Q: What does r2SCAN + spin-orbit coupling give for holes in Sr8Sb4OF2 (I4/mmm)?
A: The Seebeck coefficient S at T = 300 K and doping concentration 1e+18 cm⁻³ is 424 μV K⁻¹, the Seebeck coefficient S at T = 300 K and doping concentration 1e+19 cm⁻³ is 228 μV K⁻¹, the Seebeck coefficient S at T = 300 K and doping concentration 1e+20 cm⁻³ is 80 μV K⁻¹ and the Seebeck coefficient S at T = 300 K and doping concentration 1e+21 cm⁻³ is 36 μV K⁻¹.

Task: estimate the DFT-r2SCAN result for MgZn2S3 (#44).
Answer: refractive index for polarisation parallel to the a-axis 2.201, refractive index for light polarized along the b axis 2.188 and refractive index n_c (E ∥ c) 2.182

Task: estimate the DFT-r2SCAN result for inverse Heusler Fe2CoGe (at 600 K).
Answer: frequency below which phonons contribute 50% of κ_L 139 cm-1 and frequency below which phonons contribute 90% of κ_L 231 cm-1

Q: What does r2SCAN+U+rVV10 give for Cr2O5 (#59) (at 600 K)?
A: The κ_L is 2.9 W/(m K), the lattice thermal conductivity without isotope scattering is 2.9 W/(m K), the polycrystalline lattice thermal conductivity (100 nm grain size) is 2.5 W/(m K), the thermal diffusivity of the lattice is 1.0 mm²/s, the heat capacity at constant volume (C_v) is 2.91 MJ/(m³ K) and the heat-capacity-weighted anharmonic phonon linewidth as a percentage of frequency is 4.5.

Task: estimate the r2SCAN + spin-orbit coupling result for conduction electrons in PbZrO3 (#74).
Answer: Seebeck coefficient S at T = 900 K and doping concentration 1e+18 cm⁻³ -516 μV K⁻¹, Seebeck coefficient S at T = 900 K and doping concentration 1e+19 cm⁻³ -320 μV K⁻¹ and Seebeck coefficient S at T = 900 K and doping concentration 1e+20 cm⁻³ -144 μV K⁻¹

Task: estimate the DFT-r2SCAN result for CaGeWO6 (P-31c) (at 600 K).
Answer: a-axis phonon thermal conductivity κ_ph 3.1 W/(m K), κ_L along b 3.1 W/(m K) and c-axis lattice thermal conductivity 1.6 W/(m K)

Task: estimate the DFT-r2SCAN result for CuAlSeS (#9).
Answer: max. longitudinal piezo coefficient e 0.19 C m⁻², maximum longitudinal piezoelectric strain coefficient 1.8 pC/N, max. piezo charge constant d (shear mode) 2.6 pC/N, magnitude of the hydrostatic piezoelectric coefficient d_h 0.7 pC/N, maximum longitudinal piezoelectric voltage coefficient 24.1 mV m/N and max. coupling kt² 0.3 %

Task: estimate the DFT-r2SCAN result for Pb3ZrTi2O9 (#8).
Answer: elastic stiffness constant C46 -6.8 GPa

Task: estimate the r2SCAN and r2SCAN+rVV10 result for BaSnS2 (#14).
Answer: static dielectric constant κ 15.2

Task: estimate the DFT-r2SCAN result for TmCuW2O8 (#13) (at 300 K).
Answer: 50% thermal conductivity accumulation frequency at 100 nm grain size 59 cm-1 and 90% thermal conductivity accumulation frequency at 100 nm grain size 357 cm-1

Task: estimate the DFT-r2SCAN result for BaGa4O7 (#15).
Answer: average volume per atom 15.0 Å³ per atom

Task: estimate the DFT-r2SCAN result for Mg3ZnO4 (#221).
Answer: position of the strongest infrared absorption band 358 cm-1, maximum IR mode intensity 3544 km/mol, summed IR intensity ΣI_IR 4911 km/mol and maximum polar LO phonon wavenumber 675 cm-1

Task: estimate the DFT-r2SCAN result for RbLaW2O8 (#12) (at 300 K).
Answer: 50% thermal conductivity accumulation frequency at 100 nm grain size 51 cm-1 and 90% thermal conductivity accumulation frequency at 100 nm grain size 249 cm-1

Q: What does DFT-r2SCAN give for Pr7Pt3 (#186)?
A: The ω_p is 1.8 eV, the RMS Fermi speed is 0.21 ×10⁶ m/s, the ω_log is 7.6 meV, the α²F(ω)/ω-weighted RMS phonon energy is 9.0 meV, the electron-phonon coupling constant λ times mean square phonon energy is 52 meV² and the phonon energy ħω where cumulative λ(ω) reaches λ/2 is 7.7 meV.

Q: What does DFT-r2SCAN give for Na2SrP4O12 (#125)?
A: The O c-axis RMS displacement at 298 K is 0.099 angstrom and the O RMS displacement ⊥ c at 298 K is 0.098 angstrom.

Task: estimate the r2SCAN + spin-orbit coupling result for La4PdO7 (#12) (remark: The undoped crystal's own electrons and holes change the coefficient by 10 μV/K or more up to 10¹⁸ per cm³ at 600 K and up to 10²⁰ at 900 K, and the second set's often at heavier doping and lower temperature too. Those values, of which some even have their sign reversed, hang on the gap, and on giving electrons and holes the same relaxation time. r2SCAN usually makes a gap too narrow. HSE06 gives these bands a gap of 2.17 eV).
Answer: undoped Seebeck coefficient α at 600 K (scattering rate ∝ DOS) -612 μV K⁻¹ and undoped Seebeck coefficient α at 900 K (scattering rate ∝ DOS) -446 μV K⁻¹

Task: estimate the DFT-r2SCAN result for BiMg2ScO6 (R3).
Answer: spontaneous electric polarisation (P_s) 77.2 μC/cm², upper limit of the energy barrier to polarisation reversal 107 meV atom⁻¹, potential-well depth of the polar phase (upper limit) 49.3 meV atom⁻¹, upper bound on the ideal switching field 70.7 MV/cm and energy of the nonpolar reference structure relative to the polar phase 49.3 meV atom⁻¹

Q: What does DFT-r2SCAN give for ThOs4As12 (#204)?
A: The calculated minimum direct band gap with spin-orbit coupling is 0.60 eV.

Q: What does DFT-r2SCAN give for Na6WO6 (#148)?
A: The one-dimensional r.m.s. amplitude of vibration of sodium atoms at 0 K is 0.061 angstrom, the one-dimensional r.m.s. amplitude of vibration of tungsten atoms at 0 K is 0.029 angstrom and the one-dimensional r.m.s. amplitude of vibration of oxygen atoms at 0 K is 0.056 angstrom.

Task: estimate the r2SCAN+rVV10 result for BaSrAuP (#216).
Answer: one-dimensional r.m.s. amplitude of vibration of barium atoms at 298 K 0.110 angstrom, one-dimensional r.m.s. amplitude of vibration of strontium atoms at 298 K 0.117 angstrom, one-dimensional r.m.s. amplitude of vibration of gold atoms at 298 K 0.138 angstrom and one-dimensional r.m.s. amplitude of vibration of phosphorus atoms at 298 K 0.108 angstrom

Q: What does r2SCAN+rVV10 give for NbV3O10 (#115)?
A: The average volume per atom is 12.8 Å³ per atom.

Task: estimate the r2SCAN + spin-orbit coupling result for conduction electrons in Ti2Pt2InSb (#122) (remark: The undoped crystal's own electrons and holes change the coefficient by 10 μV/K or more up to 10¹⁸ per cm³ at 600 K and up to 10¹⁹ at 900 K, and the second set's often at heavier doping and lower temperature too. Those values, of which some even have their sign reversed, hang on the gap, and on giving electrons and holes the same relaxation time).
Answer: Seebeck coefficient S at T = 900 K and doping concentration 1e+18 cm⁻³ 5 μV K⁻¹, Seebeck coefficient S at T = 900 K and doping concentration 1e+19 cm⁻³ -392 μV K⁻¹, Seebeck coefficient S at T = 900 K and doping concentration 1e+20 cm⁻³ -405 μV K⁻¹ and Seebeck coefficient S at T = 900 K and doping concentration 1e+21 cm⁻³ -217 μV K⁻¹

Task: estimate the DFT-r2SCAN result for lithium niobite (LiNbO2) (at 300 K).
Answer: third-order anharmonic force in classically sampled thermal configurations as a percent of the harmonic force 12, percentage contribution of four-phonon processes to the scattering of heat-carrying phonons 15 and 100 × κ_C/(κ_P + κ_C) 1

Q: What does DFT-r2SCAN give for Ba2TiVS6 (#164) (remark: has imaginary modes; without LO-TO splitting)?
A: The top zone-centre optical mode is 372 cm-1.

Task: estimate the DFT-r2SCAN result for Sr2Pd2In (C2/c).
Answer: RMS atomic displacement (Sr, a axis, 298 K) 0.108 angstrom, square root of the b-axis mean-square displacement of Sr at 298 K 0.107 angstrom, Sr c-axis RMS displacement at 298 K 0.114 angstrom, RMS atomic displacement (Pd, a axis, 298 K) 0.115 angstrom, square root of the b-axis mean-square displacement of Pd at 298 K 0.113 angstrom and Pd c-axis RMS displacement at 298 K 0.104 angstrom

Task: estimate the r2SCAN+rVV10 and r2SCAN result for PbS (#139).
Answer: position of the strongest infrared absorption band 54 cm-1, maximum IR mode intensity 1420 km/mol, summed IR intensity ΣI_IR 1543 km/mol and maximum polar LO phonon wavenumber 269 cm-1
Experimentally, PbS (cubic, Fm-3m) has a zone-centre LO phonon of 223 cm⁻¹.

Q: What does DFT-r2SCAN give for Sr3Mg6In5 (#71)?
A: The ω_p is 3.4 eV, the RMS Fermi speed is 0.47 ×10⁶ m/s, the ω_log is 9.9 meV, the α²F(ω)/ω-weighted RMS phonon energy is 14 meV, the electron-phonon coupling constant λ times mean square phonon energy is 110 meV² and the phonon energy ħω where cumulative λ(ω) reaches λ/2 is 9.3 meV.

Q: What does HSE06 + spin-orbit coupling give for LaInOSe2 (#129)?
A: The n_i at 900 K is 6.3e+15 per cm³.

Task: estimate the DFT-HSE06 result for BaLa2O4 (Cmcm).
Answer: electronic contribution to the dielectric constant 3.87, index of refraction 1.97, refractive index anisotropy (Δn) 0.075, reflectivity below the band gap 0.106 and α_e 15.0 Å³ per formula unit

Q: What does HSE06 + spin-orbit coupling give for Sr2CaBi2 (P-3m1)?
A: The intrinsic electrical conductivity in the a direction divided by the relaxation time at 300 K is 0.0010 ×10¹⁸ per Ω m s, the intrinsic electrical conductivity in the a direction divided by the relaxation time at 600 K is 0.076 ×10¹⁸ per Ω m s, the intrinsic electrical conductivity in the a direction divided by the relaxation time at 900 K is 0.41 ×10¹⁸ per Ω m s, the σ_c/τ (undoped, 300 K) is 0.0023 ×10¹⁸ per Ω m s, the σ_c/τ (undoped, 600 K) is 0.14 ×10¹⁸ per Ω m s and the σ_c/τ (undoped, 900 K) is 0.67 ×10¹⁸ per Ω m s.

Q: What does DFT-r2SCAN give for chalcopyrite ZnSiN2?
A: The average volume per atom is 10.2 Å³ per atom.

Task: estimate the DFT-r2SCAN result for CaLaNS (#160).
Answer: average phonon frequency of the Ca atoms 185 cm-1, average phonon frequency of the La atoms 127 cm-1, average phonon frequency of the N atoms 323 cm-1 and average phonon frequency of the S atoms 225 cm-1